Formula; Symmetry; System; Functional; Remark; Result
(01-12) surface of α (corundum, R-3c) Al2O3; -; bare, lowest termination found; r2SCAN+rVV10; not checked against measurements; surface energy 2.19 J/m²
low-cristobalite SiO₂(101) with surface Si–CH₃ species at an areal density of 4.9 nm⁻²; -; "F atom (in C4F6; bonded to C; F-C 1.31 Å; one of 3 alike) of reacted hexafluorobutadiene (turned into C5H3F6 (with CH3 from the slab, on Si)), coverage 0.61 per nm²"; PBEsol ΔSCF on r2SCAN+rVV10 geometries; "its lab check passed, but had no case like this; other products may be lower"; F 1s BE (vs. E_vac of the adsorbate-free surface, one-point calibration to experiment) 693.30 eV
low-density amorphous structure of InGaZnO₄ at 5.24 grams per cubic centimetre; -; Ga atom (bonded to 4 O at 1.82 to 1.89 Å), defect-free, quenched sample 1; r2SCAN with semicore states; "such values missed their lab check; a learned potential made the glass"; ⁷¹Ga QCC (C_Q) 18.0 MHz
monoclinic (P21/c) Hf0.5Zr0.5O2; -; clamped to the polar phase's (001) plane at -1% biaxial strain, in its own lowest orientation, one quasi-random Hf16Zr16O64 cell; r²SCAN; not checked against measurements; theoretical bandgap energy 4.36 eV
bare Mo(110) surface; -; "reaction [CH2O]* + Mo(cht)(CO)3 → [CH2O]Mo(cht)(CO)2* + CO (Mo(cht)(CO)3 = tricarbonyl(cycloheptatriene)molybdenum) at a full inhibitor layer of trimethoxy(propyl)silane (bound by Si(nPr)(OMe)3 → SiC5H13O2* + CH2O* + ½ H2; 2.0 per nm²), 1.54 nm² cell"; r2SCAN+rVV10; "not checked against measurements; a spectator ligand has slipped on or left its metal"; "reaction energy with the products still adsorbed, referenced to the separated reactants 1.18 eV; energy of the separated products relative to the separated reactants 2.45 eV"
gas-phase protolysis Rh(Me-amd)(CO)2 + CH3OH → Rh(CH3O)(CO)2 + HMe-amd; -; HMe-amd: N,N'-dimethylacetamidine, Me-amd: N,N'-dimethylacetamidinate; transition-state theory with Eckart tunneling on ωB97M-V//ωB97X-D3(BJ); "this method missed its lab check on rates; in ωB97M-V at 300 °C it's limited by the products' separation, so only an upper bound"; "log10 of the fraction of collisions leading to reaction at 100 °C (high-pressure limit) -15.8; log10 of the fraction of collisions leading to reaction at 200 °C (high-pressure limit) -12.0; log10 of the fraction of collisions leading to reaction at 300 °C (high-pressure limit) -9.6; log10 of the fraction of collisions leading to reaction at 400 °C (high-pressure limit) -8.0"
the transition state in the aqueous cleavage of the Si-Si bond of SiH2(SiH3)-SiH3 (a cluster model of silicon) by HF; -; "no further explicit waters, etchant at 1 mol/L, direct path with no adduct; at this point: Si-F forms, Si-Si breaks and H transfer"; ωB97M-V/SMD//B3LYP-D4; -; "Wiberg bond order (WBO) of the silicon–silicon bond to the leaving group 0.41; intrinsic atomic orbital (IAO) charge on the Si center 0.52 e; net atomic charge of the leaving Si from IAO population analysis 0.62 e; bond order (Wiberg) of the nascent Si–F bond 0.10"
(OH + H)/Si(100)-(2×1) with one pair on every dimer and all pairs oriented alike along the row; -; band of the O-H stretch of OH bonded to Si (4 modes per cell), 1.2 nm² cell; GGA-PBEsol; not checked against measurements; out-of-plane IR intensity per cell 72 km/mol
an In dangling bond (backed by two P and one O) near the interface of Al2O3 on In-terminated InP(001); -; 0.4 Å into the InP from interface 2, the lower cation-terminated (001) face of InP against Al2O3, total charge 0, reaction: In• + H2 → In-H + H; r2SCAN+rVV10; "one path at one site in one model; the released atom ends up bonded, not free; may include a change elsewhere in the stack; not checked against measurements"; ΔE of reaction, isolated reactants to isolated products 1.94 eV
isolated neutral Li–Lu diatomic system; -; lowest electronic state found, head-on collision, by centre-of-mass energy; scalar-relativistic LDA; not checked against measurements; "classical turning point at 1 eV 1.832 angstrom; classical turning point at 3 eV 1.575 angstrom; classical turning point at 10 eV 1.267 angstrom; classical turning point at 30 eV 1.007 angstrom; classical turning point at 100 eV 0.735 angstrom; classical turning point at 300 eV 0.525 angstrom"
the aqueous cleavage of the Ga-P bond of Ga(OH)2(H2O)-PH2 (a cluster model of GaP) by HF; -; 2 further explicit waters, etchant at 1 mol/L, a path on which the metal first binds the new group; LC-ωPBE-D3(BJ)/SMD//B3LYP-D4; "this method missed its lab check; includes the metal's uptake of water; the metal may hold too few waters"; "ΔGRC relative to isolated reactants (T = 25 °C) -7.7 kJ/mol; Gibbs energy of the first transition state relative to the separated reactants (Ga-F forms, Ga-O breaks and 2 H transfers, 25 °C) 31.9 kJ/mol; Gibbs free energy of the first intermediate (bond intact, new non-water ligand on the metal) relative to the separated reactants at 25 °C -21.1 kJ/mol; free energy of the hydrogen-transfer transition state TS2 with respect to the isolated reactants at 25 °C 32.9 kJ/mol; G(INT2) − G(separated reactants) at 25 °C (bond intact, new non-aqua ligand on the metal) -11.8 kJ/mol; relative free energy of the product complex (PC) at 25 °C, with the sum of the isolated reactants set to zero -28.2 kJ/mol"
substitutional Co on Si sites at the Σ11 (113)[11̄0] STGB in fluorite CoSi₂; -; 1.07 solute atoms per nm²; r²SCAN; the functionals differ on the solute's moment; Co dopant magnetic moment 0.81 μ_B
amorphous 1:2:1 indium-gallium-zinc oxide; -; O atom (bonded to 1 In and 3 Ga at 1.86 to 2.25 Å), defect-free, quenched sample 3; HSE06 on r2SCAN geometries; "such values missed their lab check; a learned potential made the glass"; C_Q(¹⁷O) 4.66 MHz
model 3 of the polar SiO₂/4H-SiC interfaces; -; "C atom (bonded to 4 Si at 1.86 to 1.90 Å; 0.7 Å into the 4H-SiC from the interface at the C face (000-1) of 4H-SiC) in a stack"; HSE06 ΔSCF; "atoms' shifts narrowly missed their lab check; one small model of the interface"; C 1s CLS vs. mean BE inside 4H-SiC 0.31 eV
freestanding (011)-oriented ZrO₂ thin film 8 cation layers thick, cut from the ferroelectric orthorhombic Pca2_1 phase; -; polar axis c, with 1 × (O replaced by N on the positive face and H⁺ added on the negative face) per 38 Å² cell; HSE06 on r2SCAN+rVV10 geometries; not checked against measurements; "surface formation energy (mean of both faces, relative to the crystal and free NH3 and H2O at 0 K) 1.68 J/m^2; formation energy relative to bulk monoclinic P21/c and gas-phase NH₃ and H₂O at 0 K 557.1 meV per cation; energy of the uncleaved crystal above the bulk monoclinic phase (space group P21/c) 62.7 meV per cation"
rock-salt MgO; -; nickel-vacancy pair (Ni_Mg–V_Mg), in the lowest form on its migration path; GGA-PBEsol; "a rival form or path lies close; not checked against measurements"; "relaxation volume for q = -2, EF at the VBM 2.8 Å3; relaxation volume ΔV_rel of the -2 charge state, Fermi energy at the conduction band edge -16.7 Å3"
zinc-blende InP; F4̄3m, No. 216; phosphorus interstitial (Pᵢ), charge +2, spin 1/2, about C3v symmetry, nucleus: P with 1 P at 2.34 Å and 4 In at 2.63 to 2.75 Å, 2.34 Å from the atom with the most spin, mean of 3 alike; HSE; "this charge is never the stable one; the isotropic part lacks core polarization"; "smallest-magnitude principal value of the ³¹P hyperfine tensor 34.7 MHz; ³¹P hyperfine parameter Ayy (principal value of intermediate magnitude) 35.3 MHz; largest-magnitude principal value of the ³¹P hyperfine tensor 110 MHz"
aluminum-doped Hf₀.₅Zr₀.₅O₂ in the polar Pca2_1 phase, Al on 12.5% of cation sites with compensating V_O on 3.12% of O sites; -; (111) film at 0% biaxial strain, one quasi-random Hf14Zr14Al4O62 cell; r2SCAN+rVV10; "the polar phase is strongly distorted; a more distorted form of the stress-free polar phase is lower"; "cell volume divided by the number of cation sites 32.84 Å3; mean anion polar displacement (fluorite reference) 0.193 angstrom; mean biaxial stress (tension positive) -0.3 GPa"
Ir; Fm3̄m, No. 225; close-packed A-step edge (square microfacet) on the (111) face, unreconstructed, one layer high, from the vicinal (112) surface with terraces 6.3 Å wide; GGA-PBEsol; the same calculation in r2SCAN+rVV10 missed its lab check; "step energy per repeat unit along the edge 738 meV; ledge energy per unit length 272.1 meV/Å"
gaseous SbH2Cl; -; name: chlorodihydridoantimony; binary-encounter-Bethe (BEB) theory on Hartree-Fock orbitals with an ωB97M-V threshold; not checked against measurements; "rate coefficient for ionization by electron impact (Maxwell–Boltzmann distribution, k_BT_e = 2 eV) 2.6e-16 m³/s; rate coefficient for ionization by electron impact (Maxwell–Boltzmann distribution, k_BT_e = 3 eV) 2.2e-15 m³/s; rate coefficient for ionization by electron impact (Maxwell–Boltzmann distribution, k_BT_e = 5 eV) 1.4e-14 m³/s; rate coefficient for ionization by electron impact (Maxwell–Boltzmann distribution, k_BT_e = 10 eV) 6.8e-14 m³/s"
post-reaction complex of the ligand exchange RuCl₂(CO)₃ + BH₃ → RuHCl(CO)₃ + BH₂Cl in the gas phase; -; singlet; ωB97M-V//ωB97X-D3(BJ); not checked against measurements; enthalpy relative to the separated reactants at 298 K -181.3 kJ/mol
C; Fd3̄m, No. 227; palladium in an interstitial position (Pdᵢ), with the pure elements as reservoirs; HSE; "a lower state may be missing; a hybrid suits this metal reservoir poorly; not checked against measurements"; formation energy (charge +2, Fermi level at VBM) 19.79 eV
SiO₂/Si(110) (model 2); -; "Si dangling bond (backed by three Si, a centre of the Pb family) (charge -1; 1.8 Å into the Si from the interface; nearest its centre are Si at 0.0 Å, Si at 2.3 Å and Si at 2.3 Å) in a stack"; PBEsol on HSE06 geometries; "atoms' shifts narrowly missed their lab check; one small model of the interface"; "initial-state contribution to the defect-induced Si 2p binding-energy shift of an atom 0.0 Å from the defect's center -0.98 eV; change in Si 2p binding energy on introducing the defect (initial-state model, 2-atom average at 2.3 Å from the defect centre) -0.49 eV; initial-state contribution to the defect-induced Si 2p binding-energy shift of an atom 2.4 Å from the defect's center -0.43 eV; initial-state contribution to the defect-induced Si 2p binding-energy shift of an atom 3.2 Å from the defect's center -0.43 eV; initial-state contribution to the defect-induced O 1s binding-energy shift of an atom 3.3 Å from the defect's center -0.50 eV; initial-state contribution to the defect-induced O 1s binding-energy shift of an atom 3.4 Å from the defect's center -0.34 eV"
zinc-blende Si₀.₅Ge₀.₅; F4̄3m, No. 216; hafnium in an interstitial position (Hfᵢ), an ordered alloy, in the lowest form on its migration path; r²SCAN; not checked against measurements; isotropic elastic dipole in charge state +1 with the Fermi level at the VBM (positive for lattice expansion) 9.1 eV
GaN; P6₃mc, No. 186; S substituting for N at an a-type threading edge dislocation (TED), Burgers vector 1/3⟨11-20⟩, line along [0001], glide plane (1-100), core structure: 5/7 ring, one defect per 10.4 Å of line; r²SCAN; -; "nearest-neighbor distance of S at the dislocation core, charge state +1 2.32 angstrom; Löwdin charge on S at the dislocation core in charge state +1 -0.13 e; distance r from the core center, most stable site, charge state +1 3.6 angstrom; Voronoi excess volume, before segregation, of its most favourable core site at charge +1 18.4 %"
adsorbed SiI₄ on the Mo–Si-terminated t-MoSi₂(110) surface (t = tetragonal); -; -; detailed balance with unit sticking on r2SCAN+rVV10//rev-vdW-DF2; the same calculation in rev-vdW-DF2 missed its lab check on binding energies; "log10 k_des(200 °C) in s⁻¹ -15.0; log10 k_des(300 °C) in s⁻¹ -9.5; log10 k_des(400 °C) in s⁻¹ -5.6"
gas-phase ion-pair formation e⁻ + CH2Ph → Ph⁺ + CH2⁻ + e⁻; -; parent molecule: benzyl radical; CCSD(T)//ωB97X-D3(BJ); not checked against measurements; Eth (thermochemical, 0 K) 12.83 eV
freestanding (001)-oriented brookite (Pbca) TiO₂ film 6 cation layers thick; -; indexed on a 9.2 × 5.4 × 5.1 Å cell, with 1 H2O taken up on each face per 50 Å² cell; PBEsol on r2SCAN+rVV10 geometries; "not checked against measurements; sensitive to the arrangement of H"; size of the vacuum-level shift from one face to the other 0.00 eV
aqueous cleavage of the Si-Cl bond of Si(OSiH3)(OH)2-Cl (a cluster model of SiO2 with leftover Cl) by water (helped by HF); -; 3 further explicit waters, etchant at 1 mol/L, associative path; LC-ωPBE-D3(BJ)/SMD//B3LYP-D4; this method missed its lab check; "ΔGRC relative to isolated reactants (T = 25 °C) 23.3 kJ/mol; ΔG_TS1 referenced to the separate reactants (Si–O bond making and H transfer, T = 25 °C) 50.8 kJ/mol; G(adduct intermediate) − G(separated reactants) at 25 °C 36.3 kJ/mol; ΔG_TS2 (Si-Cl breaking + H transfer, T = 25 °C, relative to the free reactants) 38.9 kJ/mol; relative free energy of the product complex (PC) at 25 °C, with the sum of the isolated reactants set to zero -8.2 kJ/mol"
Si in place of Hf at the 180° domain wall on (110) in polar orthorhombic (Pca21) Hf0.5Zr0.5O2; -; with the tetragonal pattern reversed and the polar layers in register, cations ordered in planes that alternate along c, charge 0, defect at (0.5, 0.5, 0) of the non-polar parent's cell, one defect per 74 Å² of wall, wall moving with oxygen crossing the cation plane; r2SCAN on r2SCAN+rVV10 geometries; "not checked against measurements; depends on the cell's width"; total barrier to moving the same area of domain wall with no defect present 0.262 eV
amorphous indium gallium oxide with an atomic In:Ga ratio of 3:1; -; "In atom (with a share of the trapped electrons; neighbours O at 2.04, 2.10 and 2.13 Å; nearest metal Ga at 2.50 Å; 3.95 Å from the defect) at interstitial H (charge -1; as a hydroxyl; nearest metals Ga at 2.5 Å, Ga at 2.5 Å, In at 2.5 Å, In at 2.6 Å and In at 2.7 Å)"; LAK ΔSCF on r2SCAN geometries; "not checked against measurements; a learned potential made the glass; metals trap two of the electrons, and in HSE06 such forms are almost never as stable as charge +1; without the cell's charged background, about 0.2 eV higher per unit of positive charge"; ΔEB(In 3d) with respect to the pristine-film In average -0.38 eV
the gas-phase dissociative electron attachment e⁻ + GeH3(SMe) → GeH2(SMe) + H⁻; -; -; ωB97M-V//ωB97X-D3(BJ); not checked against measurements; Eth (thermochemical, 0 K) 2.63 eV